1. CH₃COOH + Si(OH)(NHSiH₃)₃ → Si(OH)(NHSiH₃)₂(OC(O)(CH₃)) + SiH₃(NH₂) in water, 1 mol dm⁻³ in pure water, undissociated forms, no explicit solvent: r2SCAN-D4/SMD//B3LYP-D4 (remark: checked against only a few measurements) Gibbs free energy change for the reaction at 25 °C -16.9 kJ/mol
2. β-Si₃N₄(0001) with NH₂ and NH coverages of 6.0 and 6.0 nm⁻², band of the antisymmetric N-H stretch of weakly hydrogen-bonded NH2 bonded to Hf and Si (the higher in wavenumber of 2 such; one mode per cell) at the reacting site after the step N-HfCl2(NH2)* + NH3 → N-HfCl(NH2)2* + HCl (earlier: HfCl4 binds at N-H and loses Cl as HCl, then NH3 replaces the grafted group's Cl with NH2, releasing HCl), slab model with a cell area of 1.5 nm²: r2SCAN+rVV10 (remark: such values missed their lab check in r2SCAN+rVV10; the product may have lower forms; rough for a hydrogen-bonded group) anharmonic frequency (Morse estimate) 3438 cm-1